Cu(111) (clean surface), reaction RuO4 → RuO3* + O* at a full inhibitor layer of aniline (bound by aniline → C6H6N* + ½ H2; 5.4 per nm²), less one molecule per cell,, 1.48 nm² surface unit cell, gas-phase pressure of 10 Pa
functional: transition-state theory on r²SCAN+rVV10
remark: not checked against measurements; from a constrained structure, not a true saddle; the adsorbed precursor is ionized, so this holds only at about one per cell; the rate leaves out the wait in a deeper state, so may be far too fast; the top may be a constrained point on the way into the layer; with estimated vibrations
log10(net TOF / s⁻¹) at 150 °C, without competing reactions: -3.0
log10(net TOF / s⁻¹) at 250 °C, without competing reactions: -2.3
log10(net TOF / s⁻¹) at 350 °C, without competing reactions: -1.8

Ru(0001) (clean surface), reaction Ru(dmbd)(CO)3 → Ru(dmbd)(CO)2* + CO* (Ru(dmbd)(CO)3 = tricarbonyl(2,3-dimethylbutadiene)ruthenium) at a full inhibitor layer of butylphosphonic acid (bound by BuPO3H2 → PC4H10O3* + ½ H2; 5.7 per nm²), less one molecule per cell,, 1.57 nm² surface unit cell, gas-phase pressure of 10 Pa
functional: transition-state theory on rev-vdW-DF2//r²SCAN+rVV10
remark: not checked against measurements; from a constrained structure, not a true saddle; the final products' energy is unknown; the reference layer relaxed to a lower form; the top may be a constrained point on the way into the layer; with estimated vibrations
log10(net TOF / s⁻¹) at 150 °C, without competing reactions: -37.0
log10(net TOF / s⁻¹) at 250 °C, without competing reactions: -30.4
log10(net TOF / s⁻¹) at 350 °C, without competing reactions: -25.9

a-SiO2 slab with 4.1 surface OH per nm², reaction [C2H3O2]* + AlMe3 → Me* + [C2H3O2]AlMe2 (AlMe3 = trimethylaluminium) at a full inhibitor layer of acetic acid (bound by AcOH + OH* → C2H3O2* + H2O; 3.4 per nm²), less one molecule per cell,, 1.45 nm² surface unit cell, gas-phase pressure of 10 Pa
functional: transition-state theory on ωB97M-V//r²SCAN+rVV10
remark: not checked against measurements; from a constrained structure, not a true saddle; one patch of a glass that a learned potential made; the slab has a lower form; with estimated vibrations
log10(net TOF / s⁻¹) at 150 °C, without competing reactions: -1.7
log10(net TOF / s⁻¹) at 250 °C, without competing reactions: -1.6
log10(net TOF / s⁻¹) at 350 °C, without competing reactions: -1.5

a-HfO2 slab with 6.7 surface OH per nm², reaction [CH3O3S]* + Hf(NMe2)4 → NMe2* + [CH3O3S]Hf(NMe2)3* (Hf(NMe2)4 = tetrakis(dimethylamido)hafnium) at a full inhibitor layer of methanesulfonic acid (bound by MeSO3H + OH* → CH3SO3* + H2O; 4.2 per nm²), 1.19 nm² surface unit cell, gas-phase pressure of 10 Pa
functional: transition-state theory on HSE06-D3(BJ)//r²SCAN+rVV10
remark: not checked against measurements; from a constrained structure, not a true saddle; in the adsorbed product the ligand only bridges to the surface; one patch of a glass that a learned potential made; the constraint may raise the top; the product can fall back, so it assumes a further step that takes 1 s; with estimated vibrations
log10(net TOF / s⁻¹) at 150 °C, without competing reactions: -30.8
log10(net TOF / s⁻¹) at 250 °C, without competing reactions: -28.9
log10(net TOF / s⁻¹) at 350 °C, without competing reactions: -27.6

amorphous Al2O3 with 7.2 OH per nm², reaction C3H9Si* + H2O → C3H10OSi + H* at a full inhibitor layer of (dimethylamino)trimethylsilane (bound by SiMe3(NMe2) + H* → SiC3H9* + C2H7N; 2.7 per nm²), 1.11 nm² cell, gas at 10 Pa
functional: transition-state theory on ωB97M-V//r²SCAN+rVV10
remark: r2SCAN+rVV10 missed its lab check on layers' densities and losses; a higher saddle may lie on the way; a lower path may exist; one patch of a glass that a learned potential made; the slab has a lower form; with estimated vibrations
log10(net TOF / s⁻¹) at 150 °C, without competing reactions: -11.9
log10(net TOF / s⁻¹) at 250 °C, without competing reactions: -9.6
log10(net TOF / s⁻¹) at 350 °C, without competing reactions: -7.9
log10(net TOF / s⁻¹) at 450 °C, without competing reactions: -6.7

W(110) (clean surface), reaction ZrCl4 → ZrCl3* + Cl* at a full inhibitor layer of aniline (bound by aniline → C6H6N* + ½ H2; 2.0 per nm²), less one molecule per cell,, 1.48 nm² surface unit cell, gas-phase pressure of 10 Pa
functional: transition-state theory on optB88-vdW//r²SCAN+rVV10
remark: not checked against measurements; the product can fall back, so it assumes a further step that takes 1 s; with estimated vibrations
log10(net TOF / s⁻¹) at 150 °C, without competing reactions: -3.4
log10(net TOF / s⁻¹) at 250 °C, without competing reactions: -2.8
log10(net TOF / s⁻¹) at 350 °C, without competing reactions: -2.3

amorphous Si3N4 with 4.3×10¹⁴ cm⁻² NH2 and 4.3×10¹⁴ cm⁻² NH, reaction N-H* + Ru(EtCp)(NC4H4) → N-Ru(EtCp)* + pyrrole (Ru(EtCp)(NC4H4) = (ethylcyclopentadienyl)(pyrrolyl)ruthenium), 1.16 nm² surface unit cell, gas-phase pressure of 10 Pa
functional: transition-state theory on HSE06-D3(BJ)//r²SCAN+rVV10
remark: r2SCAN+rVV10 missed its lab check on sticking probabilities; its edge-sharing tetrahedra may be unusually reactive; one patch of a glass that a learned potential made; the slab has a lower form
log10(net TOF / s⁻¹) at 150 °C, without competing reactions: -13.0
log10(net TOF / s⁻¹) at 250 °C, without competing reactions: -9.8
log10(net TOF / s⁻¹) at 350 °C, without competing reactions: -7.7
log10(net TOF / s⁻¹) at 450 °C, without competing reactions: -6.1

Mo(110) (clean surface), reaction Mo(NtBu)2(NMe2)2 → Mo(NtBu)(NMe2)2* + NtBu* (Mo(NtBu)2(NMe2)2 = bis(tert-butylimido)bis(dimethylamido)molybdenum) at a full inhibitor layer of trimethoxy(propyl)silane (bound by Si(nPr)(OMe)3 → SiC5H13O2* + CH2O* + ½ H2; 2.0 per nm²), 1.54 nm² surface unit cell, gas-phase pressure of 10 Pa
functional: transition-state theory on rev-vdW-DF2//r²SCAN+rVV10
remark: not checked against measurements; from a constrained structure, not a true saddle; its electronic state is in doubt; the final products' energy is unknown; with estimated vibrations
log10(net TOF / s⁻¹) at 150 °C, without competing reactions: -81.1
log10(net TOF / s⁻¹) at 250 °C, without competing reactions: -66.8
log10(net TOF / s⁻¹) at 350 °C, without competing reactions: -57.1

bare TiN(100), reaction SiMe2(NMe2)2 → C6H17N2Si* + H* (by C-H scission, with the H going to the surface's N; SiMe2(NMe2)2 = bis(dimethylamino)dimethylsilane), 1.16 nm² cell, gas at 10 Pa
functional: transition-state theory on rev-vdW-DF2//r²SCAN+rVV10
remark: this method missed its lab check on sticking probabilities; the product can fall back, so it assumes a further step that takes 1 s; with estimated vibrations
log10(net TOF / s⁻¹) at 150 °C, without competing reactions: -16.4
log10(net TOF / s⁻¹) at 250 °C, without competing reactions: -16.3
log10(net TOF / s⁻¹) at 350 °C, without competing reactions: -16.1
log10(net TOF / s⁻¹) at 450 °C, without competing reactions: -16.0